Calculated properties

Crystal	Space group	Case	Method	Remark	Result
NbC	Fm-3m	dissolved Os, rich limits set by the pure elements or spontaneous vacancies, ignoring other compounds	r²SCAN	not checked against measurements; this route is in doubt	activation energy for interstitial diffusion at equilibrium under Nb-rich conditions, referenced to the most stable site 7.49 eV; activation energy for interstitial diffusion at equilibrium under C-rich conditions, referenced to the most stable site 7.56 eV
tungsten mononitride	Pm-3m	dissolved Rh, rich limits set by the pure elements or spontaneous vacancies, ignoring other compounds	RPBE on r2SCAN geometries	not checked against measurements	activation energy for interstitial diffusion at equilibrium under W-rich conditions, referenced to the most stable site 5.02 eV; activation energy for interstitial diffusion at equilibrium under N-rich conditions, referenced to the most stable site 5.50 eV
trimolybdenum silicide	Pm-3n	dissolved Pd, rich limits set by the pure elements or spontaneous vacancies, ignoring other compounds	optB86b-vdW on r2SCAN geometries	not checked against measurements	activation energy for interstitial diffusion at equilibrium under Mo-rich conditions, referenced to the most stable site 6.87 eV; activation energy for interstitial diffusion at equilibrium under Si-rich conditions, referenced to the most stable site 6.03 eV
ZrB2	P6/mmm	dissolved Na, rich limits set by the pure elements or spontaneous vacancies, ignoring other compounds	r²SCAN	not checked against measurements; may not be converged with the cell's size; this route is in doubt	activation energy for interstitial diffusion at equilibrium under Zr-rich conditions, referenced to the most stable site 8.16 eV; activation energy for interstitial diffusion at equilibrium under B-rich conditions, referenced to the most stable site 11.36 eV
iridium oxide	P42/mnm	dissolved V, rich limits set by the pure elements or spontaneous vacancies, ignoring other compounds	RPBE on r2SCAN geometries	not checked against measurements	activation energy for interstitial diffusion at equilibrium under Ir-rich conditions, referenced to the most stable site 4.81 eV; activation energy for interstitial diffusion at equilibrium under O-rich conditions, referenced to the most stable site 6.64 eV
NbN	P-6m2	dissolved Pt, rich limits set by the pure elements or spontaneous vacancies, ignoring other compounds	r²SCAN	not checked against measurements	activation energy for interstitial diffusion at equilibrium under Nb-rich conditions, referenced to the most stable site 9.10 eV; activation energy for interstitial diffusion at equilibrium under N-rich conditions, referenced to the most stable site 11.76 eV
Ni2Si	Pnma	dissolved Ru, rich limits set by the pure elements or spontaneous vacancies, ignoring other compounds	r²SCAN	not checked against measurements	activation energy for interstitial diffusion at equilibrium under Ni-rich conditions, referenced to the most stable site 4.99 eV; activation energy for interstitial diffusion at equilibrium under Si-rich conditions, referenced to the most stable site 5.78 eV
hafnium diboride	P6/mmm	dissolved Os, rich limits set by the pure elements or spontaneous vacancies, ignoring other compounds	optB86b-vdW on r2SCAN geometries	not checked against measurements; may not be converged with the cell's size; this route is in doubt	activation energy for interstitial diffusion at equilibrium under Hf-rich conditions, referenced to the most stable site 8.37 eV; activation energy for interstitial diffusion at equilibrium under B-rich conditions, referenced to the most stable site 11.49 eV